Relaxed structures from a DFT study of an As vacancy near the interface of HfO2 on In-terminated InAs(001)

They can include metastable forms and reference structures, such as a clean host or a free molecule. Learned potentials proposed many of the starting structures, and made any amorphous part.

A periodic cell (As39H2Hf42In48O95, net moment 1 μB), relaxed in r2SCAN:
226
Lattice="12.2171 0 0 0 12.2171 0 -0.5656 0.4822 28.2393" pbc="T T T"
O 0.863 0.732 0.042
In 12.026 2.753 0.241
In 5.897 3.257 0.209
In 8.616 6.883 0.408
In 9.293 11.896 0.447
In 2.861 0.119 0.711
In 2.759 6.525 0.766
As 10.668 7.955 1.61
As 1.207 4.623 1.71
As 7.377 4.891 1.71
As 7.359 10.781 1.789
As 10.368 1.61 1.858
As 4.568 1.669 1.927
As 4.538 8.028 1.871
As 1.318 10.687 2.021
In 2.9 3.239 3.245
In 11.895 6.206 3.209
In 9.031 9.281 3.248
In 8.854 3.288 3.28
In 5.981 0.107 3.44
In 12.007 0.117 3.361
In 5.907 6.33 3.37
In 2.907 9.282 3.51
As 1.353 1.706 4.799
As 10.438 4.716 4.846
As 4.357 4.771 4.844
As 1.272 7.67 4.814
As 7.456 1.715 4.909
As 7.519 7.8 4.863
As 10.444 10.837 4.876
As 4.437 10.848 4.991
In 11.977 9.23 6.322
In 2.862 0.228 6.379
In 8.966 0.155 6.432
In 5.877 3.237 6.387
In 12.019 3.186 6.351
In 2.768 6.201 6.388
In 8.967 6.246 6.433
In 6.023 9.314 6.428
As 4.417 7.714 7.848
As 1.293 10.832 7.821
As 10.531 1.652 7.929
As 1.265 4.722 7.948
As 7.375 4.766 7.943
As 4.351 1.737 7.957
As 10.538 7.737 7.954
As 7.503 10.825 8.021
In 3.149 9.569 9.125
In 5.91 0.193 9.431
In 8.982 3.236 9.377
In 2.836 3.289 9.495
In 5.846 6.257 9.54
In 9.06 9.247 9.526
In 12.013 12.28 9.464
In -0.057 6.368 9.606
As 1.262 1.69 10.919
As 7.46 1.722 10.893
As 10.419 4.822 10.947
As 7.416 7.773 11.042
As 4.421 10.824 11.007
As 4.114 4.994 11.092
As 10.795 10.55 11.065
In 9.023 12.179 12.202
In 5.89 3.398 12.316
In 11.892 3.217 12.398
In 2.776 12.364 12.399
In 8.914 6.251 12.614
In 2.324 6.723 12.563
In 5.941 9.289 12.639
In 0.261 9.055 12.842
As 4.475 1.684 13.656
As 10.212 1.676 13.737
As 7.71 10.781 13.936
As 1.203 4.654 13.995
As 7.313 4.691 14.137
As 10.555 7.632 14.195
As 4.21 7.955 14.161
As 1.522 11.05 14.276
In 6.001 12.373 15.105
In 3.052 3.199 15.198
In 11.816 0.434 15.322
In 8.503 2.708 15.504
In 11.477 5.515 15.519
In 5.549 6.114 15.465
In 9.408 9.443 15.727
In 3.257 9.748 15.947
O 11.056 10.805 16.047
O 10.026 4.122 16.149
O 3.892 4.912 16.063
O 5.183 10.831 16.228
O 6.681 1.706 16.44
O 2.698 1.744 16.584
O -0.158 2.016 16.789
H 8.197 9.325 16.952
O 9.417 1.68 17.193
O 1.568 9.263 17.311
O 5.602 6.347 17.637
O 10.886 8.362 17.576
O 11.768 5.362 17.692
O 8.423 6.541 17.656
Hf -0.265 10.118 17.734
Hf 10.691 3.221 17.84
O 4.133 9.072 17.814
Hf 1.449 1.712 18.019
Hf 3.857 5.301 18.068
Hf 5.688 10.377 18.18
Hf 5.837 1.829 18.277
O 4.688 3.371 18.301
O 0.782 11.955 18.282
Hf 10.228 6.725 18.501
O 7.531 11.404 18.537
O 4.903 12.3 18.491
O 2.267 3.925 18.55
O 10.119 10.899 18.626
O 2.284 6.549 18.695
Hf 9.081 0.496 18.812
Hf 7.061 6.809 18.989
O 6.902 8.887 19.011
Hf 2.574 8.686 19.077
O 0.1 3.092 19.209
O 9.738 4.601 19.165
O 7.55 2.041 19.271
Hf 0.756 5.165 19.439
O 2.594 1.3 19.672
O 10.02 2.13 19.653
O 0.456 9.625 19.675
Hf 8.638 9.96 19.727
O 2.893 10.602 19.752
O 9.019 7.783 19.865
O 4.352 5.127 20.047
O 11.753 6.872 19.971
O 7.22 5.082 20.078
Hf 3.462 3.232 20.232
O 4.335 7.918 20.178
O 5.331 10.469 20.243
Hf 8.458 3.513 20.33
O 5.042 1.91 20.422
Hf 1.214 11.512 20.394
Hf 4.23 12.139 20.455
O 11.717 12.531 20.571
O 8.987 11.852 20.762
O 2.13 4.92 20.989
Hf 11.53 2.382 21.109
O 1.835 7.87 21.112
O 10.218 9.54 21.242
Hf -0.063 8.423 21.267
O -0.3 4.547 21.391
Hf 3.454 6.521 21.41
O 6.872 7.311 21.478
Hf 5.609 8.913 21.49
O 7.668 9.769 21.696
O 1.226 2.532 21.822
O 2.639 12.181 21.823
O 5.802 12.362 21.894
O 9.718 3.238 21.998
O 6.966 3.298 22.032
O 8.873 5.855 22.041
Hf 8.87 7.96 22.013
Hf 10.567 11.516 22.088
O 0.397 10.464 22.168
O 3.723 2.932 22.276
Hf 6.894 5.317 22.332
O 4.989 5.621 22.513
Hf 5.502 1.976 22.592
O 10.853 7.449 22.649
O 11.188 1.171 22.715
Hf 10.557 5.104 22.81
O 4.219 8.072 22.77
Hf 1.412 4.476 22.884
Hf 7.153 11.418 23.139
Hf 2.314 1.464 23.218
O 5.582 10.121 23.225
O 2.724 5.893 23.317
O 9.035 12.264 23.427
O 0.082 5.649 23.835
Hf 9.833 1.956 23.98
O 8.6 8.064 23.976
O 10.838 10.624 24.047
O 4.079 1.065 24.091
O 6.693 1.072 24.079
O 11.099 3.52 24.129
O 1.881 3.169 24.321
O 6.853 5.358 24.346
O 1.018 0.432 24.352
Hf 4.523 6.152 24.429
Hf 0.724 10.598 24.367
Hf 4.265 9.266 24.548
O 9.826 5.746 24.681
O 0.386 8.592 24.694
O 2.744 10.59 24.709
Hf 10.591 7.837 24.804
O 8.383 3.037 24.881
O 7.752 10.541 24.95
O 5.759 7.825 25.057
O 3.192 7.661 25.258
O 4.134 4.545 25.421
O 10.632 0.96 25.53
Hf 9.603 11.212 25.647
Hf 11.585 4.819 25.717
Hf 7.473 8.594 25.716
Hf 7 1.832 25.938
Hf 8.252 4.883 25.881
O 9.705 9.142 26.042
O 5.053 10.447 26.045
Hf 3.913 12.257 25.988
Hf 1.353 7.379 26.099
O 1.375 5.348 26.185
Hf 0.334 1.006 26.292
Hf 2.535 3.673 26.292
O 11.528 6.83 26.253
O 0.222 11.113 26.32
O 2.424 1.443 26.51
O 8.211 0.497 26.642
O 0.269 3.131 26.57
O 8.094 6.767 26.61
O 5.276 1.271 26.685
O 6.905 3.649 26.962
O 10.03 4.343 26.965
H 2.902 6.723 27.415
O 1.018 8.456 27.744
O 6.925 8.91 27.66
O 10.082 11.184 27.666
O 3.503 11.486 27.847
O 3.374 4.068 27.99
In -0.407 10.018 28.165
In 5.176 10.11 28.209

A periodic cell (As39H2Hf42In48O95, net moment 1 μB), relaxed in r2SCAN:
226
Lattice="12.2171 0 0 0 12.2171 0 -0.5656 0.4822 28.2393" pbc="T T T"
O 0.901 0.718 0.043
In 5.91 3.249 0.231
In 12.065 2.739 0.263
In 8.633 6.88 0.408
In 9.303 11.88 0.463
In 2.872 0.087 0.748
In 2.788 6.495 0.769
As 10.685 7.941 1.623
As 1.24 4.6 1.738
As 7.405 4.88 1.72
As 7.376 10.753 1.808
As 4.582 1.649 1.944
As 10.398 1.588 1.87
As 4.564 8.002 1.88
As 1.326 10.657 2.044
In 11.933 6.203 3.227
In 2.912 3.196 3.295
In 8.884 3.272 3.292
In 9.05 9.252 3.283
In 12.026 0.096 3.398
In 5.948 6.316 3.399
In 5.992 0.08 3.457
In 2.92 9.238 3.526
As 1.39 1.64 4.864
As 7.486 1.684 4.909
As 10.48 4.701 4.851
As 4.376 4.757 4.857
As 1.29 7.653 4.865
As 7.547 7.783 4.919
As 10.483 10.792 4.914
As 4.452 10.804 5
In 8.992 0.121 6.438
In 5.9 3.208 6.375
In 12.052 3.17 6.363
In 2.832 6.208 6.433
In 12.039 9.24 6.415
In 9.049 6.241 6.464
In 6 9.283 6.483
In 2.859 12.307 6.464
As 10.566 1.621 7.927
As 4.378 1.679 7.923
As 7.436 4.727 7.909
As 4.394 7.742 7.929
As 1.3 4.71 7.964
As 1.403 10.674 8.005
As 7.534 10.791 8.031
As 10.624 7.702 8.053
In 9.009 3.198 9.363
In -0.134 12.263 9.434
In 5.897 12.347 9.416
In 2.872 3.219 9.451
In 5.894 6.22 9.456
In 9.035 9.178 9.556
In -0.017 6.253 9.719
In 2.907 9.119 9.657
As 7.435 1.72 10.846
As 1.264 1.696 10.922
As 10.384 4.775 10.982
As 4.236 4.876 11.003
As 4.44 10.807 10.999
As 7.358 7.768 11.059
As 10.691 10.654 11.053
In 2.401 6.702 11.989
In 8.918 12.231 12.214
In 5.947 3.362 12.333
In 2.845 12.392 12.34
In 11.904 3.212 12.43
In 8.873 6.256 12.589
In 5.915 9.338 12.676
In -0.262 9.643 13.225
As 4.484 1.7 13.683
As 10.181 1.692 13.742
As 1.254 4.768 13.861
As 4.077 7.944 14.024
As 7.723 10.772 13.989
As 7.288 4.736 14.163
As 10.509 7.617 14.221
As 1.582 11.213 14.327
In 3.003 3.246 15.139
In 5.997 12.369 15.119
In 11.776 0.491 15.356
In 5.445 6.157 15.408
In 8.494 2.753 15.507
In 11.562 5.491 15.499
In 9.394 9.386 15.832
In 3.259 9.688 15.925
O 11.099 10.755 15.959
O 10.055 4.155 16.13
O 3.849 4.924 16.066
O 5.152 10.819 16.223
O 6.682 1.712 16.445
O 2.665 1.805 16.55
O -0.163 2.049 16.795
H 8.13 9.339 16.998
O 9.417 1.714 17.184
O 1.567 9.26 17.294
O 5.589 6.363 17.606
O 8.422 6.564 17.634
O 10.859 8.392 17.553
O 11.781 5.38 17.683
Hf -0.246 10.148 17.715
Hf 10.685 3.254 17.838
O 4.133 9.053 17.804
Hf 1.456 1.755 18.013
Hf 3.861 5.304 18.066
Hf 5.674 10.382 18.178
O 0.773 11.972 18.249
Hf 5.833 1.839 18.275
O 4.684 3.379 18.301
Hf 10.226 6.736 18.486
O 7.52 11.415 18.529
O 4.899 12.309 18.484
O 2.263 3.926 18.559
O 10.11 10.921 18.562
O 2.286 6.553 18.691
Hf 9.069 0.517 18.799
Hf 7.052 6.817 18.962
O 6.892 8.895 19.017
Hf 2.576 8.688 19.073
O 0.092 3.114 19.204
O 9.734 4.628 19.154
O 7.545 2.057 19.27
Hf 0.756 5.183 19.443
O 10.014 2.15 19.647
O 2.59 1.298 19.658
O 0.452 9.64 19.653
Hf 8.641 9.973 19.708
O 2.891 10.611 19.73
O 9.016 7.793 19.849
O 4.35 5.131 20.05
O 11.75 6.89 19.952
O 7.217 5.099 20.061
Hf 3.458 3.242 20.241
O 4.336 7.926 20.175
O 5.323 10.477 20.239
Hf 8.454 3.531 20.329
O 5.036 1.916 20.423
Hf 1.219 11.53 20.376
Hf 4.231 12.149 20.453
O 11.723 12.547 20.553
O 9.01 11.859 20.725
O 2.129 4.937 20.991
Hf 11.533 2.394 21.101
O 1.834 7.883 21.097
O 10.223 9.552 21.216
Hf -0.066 8.441 21.255
O -0.299 4.561 21.387
Hf 3.455 6.533 21.412
O 6.876 7.323 21.487
Hf 5.614 8.922 21.487
O 7.676 9.787 21.681
O 1.237 2.545 21.806
O 2.638 12.19 21.813
O 5.807 12.368 21.893
O 9.721 3.248 21.993
O 6.967 3.31 22.023
O 8.877 5.861 22.027
Hf 8.872 7.971 22.001
Hf 10.573 11.527 22.075
O 0.398 10.473 22.15
O 3.729 2.943 22.282
Hf 6.897 5.329 22.336
O 4.991 5.633 22.511
Hf 5.506 1.981 22.595
O 10.857 7.46 22.635
O 11.199 1.178 22.704
Hf 10.556 5.109 22.809
O 4.217 8.085 22.765
Hf 1.411 4.488 22.886
Hf 2.315 1.471 23.217
O 5.592 10.12 23.226
Hf 7.154 11.426 23.152
O 2.724 5.903 23.317
O 9.036 12.279 23.389
O 0.08 5.657 23.835
Hf 9.843 1.955 23.977
O 8.607 8.07 23.965
O 10.84 10.634 24.036
O 4.082 1.066 24.081
O 6.696 1.074 24.084
O 11.105 3.523 24.124
O 1.02 0.431 24.345
O 1.875 3.174 24.316
O 6.856 5.357 24.344
Hf 4.525 6.155 24.429
Hf 0.725 10.598 24.363
Hf 4.268 9.268 24.549
O 9.827 5.748 24.676
O 0.39 8.593 24.693
O 2.747 10.592 24.706
Hf 10.599 7.834 24.797
O 8.391 3.033 24.881
O 7.769 10.549 24.953
O 5.766 7.826 25.053
O 3.197 7.663 25.259
O 4.134 4.543 25.411
O 10.641 0.955 25.524
Hf 11.584 4.816 25.72
Hf 7.48 8.595 25.713
Hf 9.622 11.21 25.662
Hf 7.014 1.828 25.948
Hf 8.259 4.879 25.887
O 9.716 9.138 26.037
O 5.059 10.444 26.046
Hf 3.919 12.259 25.988
Hf 1.357 7.375 26.103
O 1.376 5.342 26.189
O 11.532 6.829 26.25
Hf 0.349 1.002 26.293
Hf 2.544 3.67 26.29
O 0.218 11.107 26.313
O 2.433 1.447 26.482
O 0.266 3.124 26.575
O 8.099 6.767 26.605
O 8.226 0.492 26.654
O 5.285 1.266 26.682
O 6.913 3.644 26.967
O 10.028 4.348 26.962
H 2.912 6.71 27.407
O 6.939 8.908 27.656
O 10.095 11.174 27.675
O 1.032 8.442 27.753
O 3.51 11.486 27.846
O 3.392 4.056 27.985
In -0.393 10.005 28.177
In 5.186 10.103 28.214

A periodic cell (As39H2Hf42In48O95, charge +1), relaxed in r2SCAN:
226
Lattice="12.2171 0 0 0 12.2171 0 -0.5656 0.4822 28.2393" pbc="T T T"
O 0.842 0.739 0.038
In 12.008 2.756 0.225
In 5.894 3.255 0.191
In 8.613 6.883 0.405
In 9.289 11.899 0.444
In 2.862 0.143 0.678
In 2.751 6.532 0.761
As 10.666 7.958 1.602
As 1.2 4.624 1.697
As 7.369 4.891 1.703
As 7.357 10.783 1.789
As 10.359 1.616 1.854
As 4.568 1.675 1.921
As 4.534 8.034 1.861
As 1.324 10.706 2.001
In 2.898 3.249 3.224
In 11.882 6.199 3.183
In 9.034 9.286 3.232
In 12.002 0.12 3.335
In 8.838 3.286 3.268
In 5.887 6.326 3.347
In 5.976 0.11 3.43
In 2.916 9.307 3.486
As 1.358 1.702 4.778
As 10.429 4.717 4.835
As 4.349 4.772 4.843
As 1.274 7.678 4.775
As 7.487 7.817 4.831
As 7.447 1.716 4.906
As 10.443 10.844 4.866
As 4.435 10.859 4.993
In 12.004 3.155 6.305
In 12.029 9.266 6.269
In 2.86 0.238 6.376
In 8.959 0.156 6.42
In 5.869 3.236 6.38
In 8.902 6.24 6.367
In 2.786 6.257 6.353
In 6.018 9.325 6.425
As 1.303 10.838 7.826
As 10.528 1.651 7.922
As 1.318 4.684 7.897
As 7.371 4.762 7.942
As 4.419 7.726 7.858
As 10.446 7.829 7.857
As 4.339 1.753 7.962
As 7.496 10.837 8.02
In 3.174 9.599 9.132
In 11.674 5.972 9.154
In 5.902 0.204 9.429
In 8.935 3.184 9.37
In 5.844 6.253 9.536
In 11.999 12.273 9.456
In 2.847 3.274 9.551
In 9.026 9.282 9.57
As 1.265 1.662 10.922
As 7.447 1.707 10.922
As 10.363 4.752 11.016
As 7.402 7.774 11.046
As 4.436 10.836 11.018
As 4.117 5.011 11.107
As 10.805 10.548 11.072
In 9.029 12.165 12.226
In 5.887 3.405 12.331
In 11.956 3.193 12.431
In 2.787 12.356 12.424
In 8.895 6.305 12.655
In 2.42 6.725 12.664
In 5.964 9.318 12.657
In 0.297 9.026 12.813
As 4.487 1.682 13.667
As 10.223 1.683 13.733
As 1.236 4.653 14.022
As 7.743 10.765 13.971
As 7.324 4.692 14.141
As 10.592 7.631 14.198
As 4.263 7.977 14.203
As 1.514 11.027 14.271
In 6.023 12.366 15.111
In 3.081 3.19 15.227
In 11.808 0.428 15.33
In 8.512 2.704 15.514
In 11.491 5.505 15.527
In 5.578 6.111 15.492
In 9.463 9.379 15.812
In 3.257 9.763 15.966
O 10.035 4.119 16.147
O 3.909 4.919 16.065
O 11.072 10.8 16.055
O 5.181 10.837 16.23
O 6.691 1.712 16.436
O 2.71 1.726 16.592
O -0.148 2.012 16.785
H 8.153 9.315 16.932
O 9.431 1.675 17.19
O 1.574 9.261 17.317
O 5.611 6.349 17.647
O 10.87 8.368 17.553
O 11.775 5.363 17.691
O 8.428 6.546 17.656
Hf 10.7 3.219 17.844
O 4.139 9.074 17.819
Hf -0.245 10.131 17.75
Hf 1.455 1.71 18.024
Hf 3.863 5.303 18.076
Hf 5.695 10.379 18.185
Hf 5.843 1.831 18.279
O 4.692 3.371 18.296
O 0.786 11.95 18.281
O 2.273 3.925 18.549
Hf 10.232 6.721 18.504
O 7.538 11.404 18.535
O 4.911 12.302 18.493
O 10.121 10.892 18.624
O 2.29 6.549 18.698
Hf 9.088 0.494 18.814
Hf 7.071 6.812 19
O 6.908 8.89 19.019
Hf 2.584 8.685 19.088
O 0.108 3.09 19.207
O 9.745 4.604 19.16
O 7.558 2.041 19.268
Hf 0.763 5.167 19.443
O 2.597 1.298 19.676
O 10.027 2.133 19.651
O 0.461 9.624 19.682
Hf 8.641 9.963 19.735
O 2.896 10.604 19.754
O 9.026 7.783 19.866
O 11.759 6.877 19.966
O 4.359 5.124 20.05
O 7.227 5.081 20.079
Hf 3.466 3.23 20.235
O 4.34 7.917 20.181
O 5.336 10.47 20.244
Hf 8.464 3.512 20.33
O 5.049 1.914 20.421
Hf 1.222 11.511 20.41
Hf 4.237 12.14 20.457
O 11.724 12.531 20.568
O 8.994 11.854 20.759
O 2.136 4.921 20.991
Hf 11.538 2.381 21.11
O 1.841 7.869 21.116
O 10.224 9.541 21.245
Hf -0.058 8.421 21.274
O -0.294 4.548 21.387
Hf 3.461 6.52 21.416
O 6.878 7.31 21.474
Hf 5.615 8.914 21.492
O 7.674 9.771 21.7
O 1.234 2.533 21.82
O 2.647 12.18 21.829
O 5.805 12.364 21.895
O 9.724 3.237 21.997
O 6.975 3.297 22.032
O 8.878 5.856 22.043
Hf 8.876 7.96 22.016
Hf 10.571 11.517 22.09
O 0.404 10.465 22.171
O 3.729 2.931 22.278
Hf 6.9 5.316 22.333
O 4.995 5.62 22.516
Hf 5.509 1.979 22.593
O 11.195 1.17 22.715
O 10.857 7.447 22.65
Hf 10.563 5.106 22.809
O 4.225 8.072 22.773
Hf 1.419 4.476 22.886
Hf 7.155 11.42 23.144
Hf 2.321 1.465 23.22
O 5.585 10.122 23.224
O 2.732 5.89 23.321
O 9.037 12.267 23.421
O 0.089 5.649 23.833
Hf 9.833 1.961 23.973
O 8.605 8.065 23.978
O 10.841 10.627 24.047
O 4.082 1.069 24.098
O 6.696 1.073 24.082
O 11.103 3.522 24.128
O 1.887 3.169 24.324
O 6.857 5.36 24.348
O 1.026 0.435 24.357
Hf 4.531 6.153 24.433
Hf 0.728 10.6 24.369
Hf 4.268 9.267 24.548
O 9.832 5.747 24.682
O 0.389 8.595 24.692
O 2.747 10.59 24.715
Hf 10.595 7.84 24.806
O 8.386 3.039 24.882
O 7.758 10.544 24.952
O 5.764 7.829 25.06
O 3.198 7.662 25.259
O 4.141 4.548 25.432
O 10.629 0.964 25.526
Hf 9.607 11.215 25.648
Hf 11.592 4.823 25.713
Hf 7.477 8.598 25.715
Hf 7.002 1.835 25.939
Hf 8.256 4.887 25.877
O 9.711 9.145 26.045
O 5.06 10.454 26.042
Hf 3.92 12.261 25.988
Hf 1.358 7.383 26.095
O 1.381 5.353 26.183
Hf 0.327 1.013 26.287
Hf 2.536 3.678 26.294
O 11.533 6.832 26.253
O 0.217 11.118 26.319
O 2.424 1.439 26.532
O 8.211 0.498 26.643
O 0.275 3.136 26.567
O 8.098 6.77 26.611
O 5.276 1.283 26.691
O 6.911 3.654 26.963
O 10.037 4.343 26.967
H 2.905 6.725 27.416
O 1.018 8.461 27.742
O 6.926 8.913 27.661
O 10.079 11.186 27.67
O 3.512 11.487 27.85
O 3.366 4.071 27.999
In -0.406 10.022 28.155
In 5.181 10.114 28.201

A periodic cell (As39H2Hf42In48O95, charge +1), relaxed in r2SCAN:
226
Lattice="12.2171 0 0 0 12.2171 0 -0.5656 0.4822 28.2393" pbc="T T T"
O 0.874 0.723 0.038
In 12.043 2.748 0.249
In 5.913 3.267 0.228
In 8.637 6.887 0.404
In 9.306 11.894 0.465
In 2.876 0.121 0.708
In 2.792 6.52 0.769
As 10.69 7.95 1.618
As 1.235 4.62 1.714
As 7.411 4.893 1.725
As 7.377 10.766 1.804
As 10.395 1.604 1.878
As 4.587 1.665 1.934
As 4.577 8.015 1.887
As 1.344 10.692 2.036
In 11.929 6.205 3.214
In 2.927 3.241 3.253
In 8.891 3.294 3.3
In 9.062 9.276 3.262
In 6.002 0.102 3.446
In 12.034 0.116 3.389
In 5.963 6.334 3.405
In 2.936 9.273 3.513
As 1.379 1.721 4.824
As 1.295 7.673 4.832
As 7.492 1.703 4.912
As 10.485 4.725 4.871
As 4.386 4.774 4.857
As 7.599 7.787 4.917
As 10.479 10.816 4.905
As 4.471 10.829 5.001
In 8.998 0.146 6.441
In 2.881 0.207 6.368
In 5.922 3.239 6.375
In 12.058 3.207 6.389
In 2.796 6.206 6.398
In 12.009 9.216 6.369
In 6.072 9.309 6.439
In 9.092 6.27 6.513
As 10.567 1.643 7.939
As 4.4 1.702 7.918
As 7.433 4.769 7.929
As 4.451 7.716 7.852
As 1.307 10.842 7.851
As 1.304 4.752 8.002
As 7.564 10.801 8.048
As 10.697 7.713 8.12
In 3.182 9.578 9.111
In 5.938 0.172 9.413
In 2.892 3.238 9.438
In 9.035 3.248 9.36
In 5.898 6.247 9.508
In -0.177 12.295 9.503
In 9.088 9.209 9.588
In 0.134 6.339 9.844
As 7.475 1.74 10.85
As 1.268 1.732 10.918
As 10.442 4.823 10.976
As 4.246 4.864 11.027
As 4.433 10.832 11.001
As 7.387 7.783 11.063
As 10.734 10.637 11.142
In 2.31 6.408 12.229
In 8.884 12.184 12.209
In 5.966 3.353 12.336
In 2.816 12.422 12.341
In 11.843 3.164 12.438
In 8.877 6.237 12.586
In 5.892 9.289 12.669
In 11.891 9.74 13.5
As 4.516 1.672 13.674
As 10.139 1.641 13.754
As 1.203 4.592 13.979
As 4.019 7.919 14.009
As 7.706 10.707 13.981
As 7.292 4.733 14.168
As 10.496 7.581 14.243
As 1.623 11.282 14.387
In 6.019 12.331 15.115
In 3.063 3.171 15.192
In 11.761 0.502 15.392
In 5.431 6.146 15.397
In 8.483 2.736 15.52
In 11.529 5.481 15.533
In 9.389 9.256 15.932
In 3.255 9.687 15.936
O 11.128 10.659 15.861
O 3.847 4.906 16.056
O 10.024 4.141 16.152
O 5.152 10.795 16.221
O 6.687 1.691 16.438
O 2.72 1.743 16.602
O -0.138 2.079 16.782
H 8.036 9.367 16.98
O 9.45 1.675 17.168
O 1.554 9.24 17.285
O 5.579 6.361 17.591
O 8.41 6.571 17.633
O 10.828 8.375 17.552
O 11.77 5.364 17.693
Hf -0.244 10.139 17.707
Hf 10.684 3.238 17.85
O 4.124 9.038 17.8
Hf 1.459 1.734 18.022
Hf 3.854 5.3 18.061
Hf 5.667 10.371 18.182
O 0.746 11.959 18.223
Hf 5.821 1.826 18.267
O 4.686 3.376 18.29
Hf 10.208 6.707 18.51
O 10.095 10.901 18.51
O 7.508 11.403 18.532
O 4.89 12.294 18.48
O 2.262 3.915 18.555
O 2.277 6.542 18.686
Hf 9.059 0.505 18.789
Hf 7.035 6.809 18.962
O 6.883 8.886 19.031
Hf 2.569 8.676 19.074
O 7.543 2.051 19.246
O 0.091 3.102 19.209
O 9.726 4.622 19.157
Hf 0.755 5.169 19.448
O 10.005 2.142 19.641
O 0.437 9.627 19.64
O 2.579 1.287 19.67
Hf 8.636 9.962 19.709
O 2.876 10.608 19.712
O 9.006 7.78 19.854
O 4.349 5.127 20.04
O 11.744 6.88 19.952
O 7.213 5.093 20.057
Hf 3.464 3.237 20.234
O 4.329 7.918 20.172
O 5.307 10.467 20.24
Hf 8.441 3.518 20.328
O 5.036 1.906 20.409
Hf 1.209 11.51 20.39
Hf 4.221 12.141 20.452
O 11.723 12.541 20.543
O 9.025 11.844 20.7
O 2.131 4.923 20.99
Hf 11.528 2.385 21.102
O 1.828 7.877 21.09
O 10.22 9.542 21.207
Hf -0.075 8.429 21.254
O -0.302 4.555 21.384
Hf 3.452 6.525 21.413
O 6.87 7.315 21.491
Hf 5.61 8.915 21.488
O 7.672 9.785 21.68
O 1.226 2.536 21.814
O 2.63 12.169 21.817
O 5.797 12.361 21.895
O 9.716 3.239 21.989
O 6.964 3.301 22.015
O 8.872 5.856 22.029
Hf 8.866 7.965 22.006
O 0.391 10.463 22.144
Hf 10.568 11.519 22.073
O 3.725 2.926 22.272
Hf 6.894 5.322 22.337
O 4.986 5.62 22.509
Hf 5.503 1.972 22.596
O 10.853 7.456 22.637
O 11.196 1.166 22.701
Hf 10.552 5.102 22.807
O 4.213 8.074 22.763
Hf 1.408 4.478 22.886
Hf 2.31 1.462 23.215
O 5.586 10.109 23.226
Hf 7.143 11.421 23.164
O 2.72 5.894 23.315
O 9.024 12.276 23.364
O 0.077 5.649 23.832
Hf 9.831 1.951 23.967
O 8.602 8.069 23.969
O 10.832 10.633 24.034
O 4.076 1.06 24.082
O 6.692 1.07 24.087
O 11.099 3.516 24.12
O 1.019 0.428 24.35
O 1.879 3.166 24.318
O 6.855 5.352 24.344
Hf 4.52 6.149 24.428
Hf 0.717 10.595 24.369
Hf 4.26 9.26 24.548
O 9.826 5.744 24.676
O 0.384 8.591 24.695
O 2.739 10.584 24.709
Hf 10.594 7.832 24.801
O 8.387 3.03 24.881
O 7.767 10.549 24.959
O 5.759 7.821 25.054
O 3.19 7.655 25.255
O 4.135 4.537 25.411
O 10.63 0.951 25.515
Hf 11.586 4.815 25.714
Hf 7.473 8.592 25.712
Hf 9.62 11.206 25.671
Hf 8.258 4.878 25.884
Hf 7.01 1.827 25.953
O 9.713 9.136 26.041
O 5.056 10.44 26.041
Hf 3.916 12.251 25.985
Hf 1.353 7.376 26.105
O 1.378 5.343 26.185
Hf 0.335 1.007 26.288
Hf 2.542 3.67 26.292
O 11.531 6.826 26.251
O 0.205 11.108 26.313
O 2.427 1.438 26.507
O 0.267 3.126 26.569
O 8.096 6.766 26.606
O 8.224 0.492 26.657
O 5.281 1.261 26.679
O 6.913 3.645 26.97
O 10.032 4.343 26.963
H 2.915 6.719 27.41
O 6.937 8.911 27.657
O 10.092 11.175 27.683
O 1.033 8.453 27.753
O 3.514 11.482 27.848
O 3.392 4.062 27.985
In -0.389 10.016 28.183
In 5.19 10.11 28.21
